Simulation summary

[r²SCAN] MgCoNi in Imma, orthorhombic, (301) surface plane: WF = 3.76 eV
[r²SCAN] Ti₄ON in Fdd2, orthorhombic: shear modulus of elasticity = 111 GPa, Young modulus = 282 GPa
[r²SCAN] NbV₃O₁₀ in P-4m2, tetragonal: mean O 1s core-level shift due to screening = 0.93 eV
[Boltzmann equation in the hybrid HSE06] wolframite indium orthoniobate, temperature: 300: average lattice thermal conductivity at 300 K from the Boltzmann transport equation (HSE06) = 9.18 W m⁻¹ K⁻¹, lattice thermal conductivity along the least conductive direction at 300 K (BTE, HSE06) = 6.38 W m⁻¹ K⁻¹, anisotropy factor κ_lat(max)/κ_lat(min) at T = 300 K from the BTE with the HSE06 hybrid functional = 1.84, average phonon linewidth as a percentage of frequency at 300 K from a BTE calculation at the HSE06 level = 1.80 %, fractional contribution of the wave-like channel to κph at T = 300 K (BTE, HSE06 force constants) = 4.33 %